When the dissociation of gaseous Zn(OAc)₂⁻ into Zn(OAc) and OAc⁻ is calculated with ωB97M-V//ωB97X-D3(BJ) (remark: not checked against measurements), the D(0 K) is 1.71 eV.
When the gas-phase dissociative ionization e⁻ + AlMe(OSiH3) → Al(OSiH3) + CH3⁺ + 2 e⁻ is calculated with PBE0-D3(BJ)//ωB97X-D3(BJ) (remark: not checked against measurements), the thermochemical threshold at 0 K is 11.47 eV.
When the reaction AlCl2I* → AlClI* + Cl* on Al-terminated θ-CuAl2(001) is calculated with optB88-vdW//rev-vdW-DF2 (remark: this method puts whole depositions too far uphill), the energy of reaction with all species adsorbed separately is 0.04 eV.
When the etch step *TiF2 + HCl(g) → *TiF2-Cl + H (on 1 F) (HCl splitting its H-Cl bond) on fluorinated anatase TiO2(101), with 5.2 terminal F and 5.2 bridging F per nm² (1.16 nm² surface cell) is calculated with r2SCAN+rVV10, the E_HOMO − E_vac of the slab before reaction is -9.69 eV, the lowest unoccupied level of the slab relative to the vacuum level before reaction is -6.76 eV and the out-of-plane dipole change per cell at the transition state (relative to the surface before reaction, positive outwards) is 0.12 e Å.
When bis(ethylbenzene)molybdenum adsorbed on a full inhibitor layer of trimethoxy(propyl)silane (bound by Si(nPr)(OMe)3 → SiC5H13O2* + CH3O*; 1.7 per nm²), less one molecule per cell, on bare (100) face of TiN (A = 1.78 nm², P = 10 Pa) is calculated with transition-state theory on rev-vdW-DF2//r2SCAN+rVV10 (remark: not checked against measurements; its electronic state is in doubt; with estimated vibrations), the common logarithm of the fraction of sites occupied by the intact molecule at equilibrium at 250 °C, disregarding reactions is -7.6.
We ran r2SCAN+rVV10 on MoCl5 adsorbed on a full inhibitor layer of (dimethylamino)trimethylsilane (bound by SiMe3(NMe2) + H* → SiC3H9* + C2H7N; 2.0 per nm²) on β-Si₃N₄(0001) with 6.0 OH/nm² and 6.0 NH/nm² (1.50 nm² supercell) (remark: the slab has a lower form) and found that its minimum Cl(molecule)–H(inhibitor) distance is 2.80 angstrom, its vertical position of the precursor's Mo atom relative to the topmost non-hydrogen atom of the unperturbed layer, positive above is 2.3 angstrom and its sum of the Bader net atomic charges over the adsorbed molecule is -0.07 e.
We ran rev-vdW-DF2 on scission of surface-bound CHNH₂ into surface-bound NH₂ and CH on the Hf/N termination of HfN(100) (remark: this method missed its lab check; the program warned about an electronic state) and found that its E_a from the adsorbed reactant is 0.87 eV.
We ran r²SCAN on the F-43m phase of GaAs with N-for-As substitution at 6.25% of the As positions (doping level 1.4×10²¹ cm⁻³) (periodic dopants in charge state q = 0, undoped lattice parameters from r2SCAN) (remark: not checked against measurements) and found that its computed band gap change due to dopant-induced lattice strain alone is 0.308 eV.
We ran r²SCAN on an O atom (bonded to 1 In, 1 Ga and 2 Zn; 3.17 Å from the defect) at an O vacancy holding one H (charge +1; as H on metal; the missing O was bonded to 1 In, 1 Ga and 2 Zn; nearest metals Ga at 1.9 Å, Zn at 2.0 Å, In at 2.1 Å, Zn at 2.6 Å and Ga at 3.5 Å) in amorphous InGaZnO4 (cooled at 270 K/ps) (remark: such values missed their lab check; a learned potential made the glass) and found that its ¹⁷O QCC (C_Q) is 2.70 MHz and its quadrupolar asymmetry is 0.70.
We ran harmonic transition-state theory on rev-vdW-DF2 on the reaction ScCpCl* → ScCl* + (Cp)* on Sc/Si-terminated ScSi(010) (axes c < a < b) (remark: this method missed its lab check on barriers; the program warned about an electronic state; a much lower path may exist) and found that its log₁₀ of the forward rate constant k_f (s⁻¹) at 200 °C is -2.9, its log₁₀ of the forward rate constant k_f (s⁻¹) at 300 °C is 0.0, its log₁₀ of the forward rate constant k_f (s⁻¹) at 400 °C is 2.1 and its base-10 logarithm of the per-site reverse rate constant in s⁻¹ at 300 °C and unit coverages is 8.4.
We ran r2SCAN+rVV10 on the reaction [C2H5O]* + MoO2Cl2 → Cl* + [C2H5O]MoO2Cl at a full inhibitor layer of ethanol (bound by EtOH → C2H5O* + ½ H2; 5.4 per nm²) on clean cobalt (0001) surface (1.47 nm² supercell) and found that its atoms-in-molecules (AIM) charge of the reacting Co atom at the transition state is 0.03 e, its atoms-in-molecules (AIM) charge of the reacting O atom at the transition state is -1.14 e, its atoms-in-molecules (AIM) charge of the reacting Mo atom at the transition state is 1.91 e and its atoms-in-molecules (AIM) charge of the reacting Cl atom at the transition state is -0.59 e.
We ran DD-RSH-CAM on Zr_B in cubic BAs in F4̄3m (remark: less sure for a partly filled d or f shell; this method missed its lab check) and found that its ε(0/+1) − E_v is 1.26 eV and its E_c − ε(0/+1) is 0.53 eV.
When gaseous Al(O)H⁻ (doublet, anion of: hydridooxoaluminium) is calculated with ωB97X-D3(BJ), the interatomic distance d(Al-O) is 1.640 angstrom, the interatomic distance d(Al-H) is 1.663 angstrom and the ∠H–Al–O is 126 deg.
We ran HSE06//r2SCAN+rVV10 on the clean (110) facet of rutile-structured SnO₂ (1.29 nm² surface cell) (remark: sensitive to the slab's thickness) and found that its valence band maximum of the slab's upper half relative to vacuum is -8.66 eV and its lowest unoccupied state in the upper half of the slab, referenced to the vacuum level is -6.23 eV.
We ran DD-PBE0 on HSE06 geometries on F_O in hexagonal GeO₂ (charge 0, spin 1/2, about C1 symmetry, nucleus: O with 2 Ge at 1.74 to 1.77 Å, 1.77 Å from the atom with the most spin) (remark: this charge is never the stable one) and found that its ¹⁷O isotropic hyperfine coupling constant is -85.7 MHz, its anisotropic part b of the ¹⁷O hyperfine interaction (A∥ = a_iso + 2b) is -20.3 MHz, its quadrupolar coupling constant χ of oxygen-17 is -6.77 MHz and its spin density integrated over the atom's Voronoi cell is 0.120 electrons.
When the gas-phase reaction Ti(NiPr2)(OMe)3 → Ti(OMe)3 + NiPr2 is calculated with PBE0-D3(BJ), the reactant Ti-N distance to the leaving group is 1.883 angstrom, the Wiberg-Mayer bond order to the leaving group (total) is 1.01, the relaxed force constant of the bond that breaks is 325 N/m, the net Bader charge on the leaving group in the reactant is -0.46 e and the bond snapping energy (electronic, unrelaxed fragments) is 358 kJ/mol.